Task: estimate the r2SCAN+rVV10 result for the reaction Si3H8(g) → Si3H7* + H* (dissociative adsorption) at two bonded surface atoms (bare Si and bare Si) on otherwise H-covered Si(110) (1.25 nm² cell).
Answer: Δμ⊥ per cell (TS minus unreacted surface, positive toward vacuum) 0.18 e Å, Hirshfeld partial charge of the reacting H at the TS -0.04 e and change in the cell's outward dipole (with the products adsorbed, from the surface before the step) 0.01 e Å

Q: What does r2SCAN+rVV10 give for the etch step (*O)TiF3 + HF(g) + H2O(g) → *OH + H2O(g) + TiF4(g) (HF breaking the last Ti-O back bond, with H2O as the proton's relay; once the site has reacted with 2 HF; Ti in place of the reacting Si atom; the site also has a dative bond to *OH) on α-cristobalite SiO2(101) with 4.9 single silanols per nm² (1.63 nm² cell)?
A: The Δμ⊥ per cell (outward positive, post-step minus pre-step surface, any gas product gone) is 0.24 e Å.